Calculated properties

r²SCAN run on Ac2H5 (I41/amd) finished: real part ε1 of the complex permittivity for 633 nm light = 4.1, ε2 at 633 nm = 6.2
r²SCAN run on LiTi2(PO4)3 (R-3c) finished: principal EFG component Vzz at the Li site = 0.00 ×10²¹ V/m², principal EFG component Vzz at the Ti site = 0.057 ×10²¹ V/m², ηQ(Ti) = 0.00, magnitude of the Ti quadrupole coupling constant = 0.339 MHz, Ti NQR frequency ν_NQR (highest line) = 0.073 MHz, principal EFG component Vzz at the P site = 1.22 ×10²¹ V/m²
r²SCAN run on EuPtAl2Ge (I4mm) finished: mean atomic volume = 20 A^3/atom
r²SCAN run on TaFe4Sn (F-43m) (remark: metallic, and in good metals electrons carry most of the heat) finished: ratio of bulk modulus to shear modulus = 1.98, longitudinal sound velocity = 5.27 km s⁻¹, transverse speed of sound = 2.90 km s⁻¹, average acoustic velocity = 3.23 km s⁻¹, θ_Debye = 399 K, glass limit of κ_lat = 1.1 W m-1 K-1
r²SCAN run on SrMgCu (Immm) finished: interband part of Im ε(ω) at a photon energy of 0.5 eV = 72, interband part of Im ε(ω) at a photon energy of 0.75 eV = 52, interband part of Im ε(ω) at a photon energy of 1 eV = 36, interband part of Im ε(ω) at a photon energy of 1.25 eV = 25, interband part of Im ε(ω) at a photon energy of 1.5 eV = 15, interband part of Im ε(ω) at a photon energy of 2 eV = 11
r²SCAN run on SrTaRuAs2 (I-4m2) finished: ⟨V_Bader⟩(Sr) = 19.3 Å³, ⟨V_Bader⟩(Ta) = 15.0 Å³, ⟨V_Bader⟩(Ru) = 19.9 Å³, ⟨V_Bader⟩(As) = 25.7 Å³
r²SCAN run on V5Mo2Cr (Pbam) finished: magnitude of the Cr quadrupole coupling constant = 4.64 MHz, Cr NQR frequency ν_NQR (highest line) = 2.39 MHz
r2SCAN+rVV10 run on C5H12ClN (P21/c) finished: hole effective mass along [010] = 4.9 m0, hole eff. mass (17° from a) = 10 m0, hole effective mass mh* at 17° from the (001) normal = 25 m0
r²SCAN run on Na2ZnSe2 (Ibam) finished: E_f = -1.1 eV atom⁻¹
HSE06 run on BaSr7Cu4Co4O24 (Cm) finished: max. abs. magnetic moment per Co atom (within atomic spheres) = 3.07 μB, max. abs. magnetic moment per Cu atom (within atomic spheres) = 0.88 μB, max. abs. magnetic moment per O atom (within atomic spheres) = 0.34 μB
r2SCAN+rVV10 shifted to the HSE06 gap run on CsLiReCl6 (P312) finished: n(0) = 1.75, high-frequency dielectric constant = 3.08, n(589 nm) = 1.80, double refraction at long wavelengths = 0.004, Δn(589 nm) = 0.012, V-number = 22
r2SCAN+U run on CuPd3O6 (P1) finished: shortest Cu–O distance = 1.89 Å, shortest Pd–O distance = 1.97 Å